Calculated properties

PBEsol gives rhombohedral CaYAsS (No. 160) an elastic constant C44 of 53.15 GPa, a Poisson's ratio (Hill average) of 0.221, a longitudinal speed of sound in a polycrystal of 5.513 km/s, a transverse speed of sound in a polycrystal of 3.301 km/s and an elastic Debye temperature of 380.4 K.

rVV10 predicts that rhombohedral In₂TeS (No. 160) has an elastic constant C44 of 7.31 GPa and a Poisson's ratio (Hill average) of 0.308.

PET-OMat-S (machine-learned potential) predicts that TiCoNiCu (P4mm) has an elastic constant C44 of 81.24 GPa and a Poisson's ratio (Hill average) of 0.359.

PBEsol gives Fe6Ga2B (P-62m) an elastic constant C44 of 111.0 GPa, a Poisson's ratio (Hill average) of 0.288, a longitudinal speed of sound in a polycrystal of 5.756 km/s, a transverse speed of sound in a polycrystal of 3.142 km/s and an elastic Debye temperature of 469.3 K.

MACE-MPA-0 (machine-learned potential) predicts that tetragonal LaRuFeP₂ (No. 119) has an elastic constant C44 of 28.53 GPa, a Poisson's ratio (Hill average) of 0.327, a longitudinal speed of sound in a polycrystal of 4.950 km/s, a transverse speed of sound in a polycrystal of 2.508 km/s and an elastic Debye temperature of 327.2 K.

PBEsol gives NaAgC2 (P4/mmm) an elastic constant C44 of 3.29 GPa and a Poisson's ratio (Hill average) of 0.288.

SevenNet-l3i5 (machine-learned potential) gives rhombohedral PtPd₃Cu₃ (No. 148) an elastic constant C44 of 49.17 GPa, a Poisson's ratio (Hill average) of 0.369, a longitudinal speed of sound in a polycrystal of 4.604 km/s, a transverse speed of sound in a polycrystal of 2.097 km/s and an elastic Debye temperature of 292.8 K.

PBEsol predicts that rhombohedral Hf₃ZrSe₄H₈ (No. 160) has an elastic constant C44 of 55.44 GPa, a highest zone-centre vibration of the computed cell of 1408 cm⁻¹, an energy of mixing from HfSeH2 and ZrSeH2 in the R3m structure of -0.511 meV/atom, a Poisson's ratio (Hill average) of 0.228, a longitudinal speed of sound in a polycrystal of 5.038 km/s and a transverse speed of sound in a polycrystal of 2.992 km/s.

SevenNet-l3i5 (machine-learned potential) gives Ti5RhCo4 (P4/mmm) an elastic constant C44 of 39.22 GPa, a Poisson's ratio (Hill average) of 0.409, a longitudinal speed of sound in a polycrystal of 5.519 km/s, a transverse speed of sound in a polycrystal of 2.162 km/s and an elastic Debye temperature of 306.0 K.

PBEsol+D3 gives rhombohedral CaBiO₃ (No. 148) an elastic constant C44 of 53.55 GPa, a Poisson's ratio (Hill average) of 0.302, a longitudinal speed of sound in a polycrystal of 5.322 km/s, a transverse speed of sound in a polycrystal of 2.833 km/s and an elastic Debye temperature of 379.7 K.

GFN1-xTB (tight binding) gives tetragonal Si₂Ge (No. 96) an elastic constant C44 of 38.19 GPa, a Poisson's ratio (Hill average) of 0.236, a Vickers hardness (empirical estimate) of 5.819 GPa, a longitudinal speed of sound in a polycrystal of 5.726 km/s, a transverse speed of sound in a polycrystal of 3.366 km/s and an elastic Debye temperature of 402.9 K.

PBEsol predicts that trigonal InGaAsSb (No. 156) has an elastic constant C44 of 21.75 GPa, a Poisson's ratio (Hill average) of 0.280, a longitudinal speed of sound in a polycrystal of 4.014 km/s, a transverse speed of sound in a polycrystal of 2.217 km/s and an elastic Debye temperature of 241.1 K.

SevenNet-0 (machine-learned potential) predicts that trigonal HfTaGaC (No. 164) has an elastic constant C44 of 57.25 GPa, a Poisson's ratio (Hill average) of 0.322, a longitudinal speed of sound in a polycrystal of 4.188 km/s, a transverse speed of sound in a polycrystal of 2.147 km/s and an elastic Debye temperature of 287.0 K.

PET-OMAD-S (machine-learned potential) predicts that tetragonal Ca₃AgIn₂ (No. 123) has an elastic constant C44 of 31.37 GPa, a Poisson's ratio (Hill average) of 0.293, a longitudinal speed of sound in a polycrystal of 3.586 km/s, a transverse speed of sound in a polycrystal of 1.942 km/s and an elastic Debye temperature of 216.9 K.

SevenNet-0 (machine-learned potential) gives rhombohedral ScAl₂GaO₆ (No. 146) an elastic constant C44 of 89.41 GPa, a highest zone-centre vibration of the computed cell of 670.7 cm⁻¹, a Poisson's ratio (Hill average) of 0.300, a longitudinal speed of sound in a polycrystal of 8.613 km/s, a transverse speed of sound in a polycrystal of 4.604 km/s and an elastic Debye temperature of 714.5 K.

MACE-MPA-0 (machine-learned potential) gives tetragonal RhPtNi₂Ge₂ (No. 99) an elastic constant C44 of 15.18 GPa and a Poisson's ratio (Hill average) of 0.416.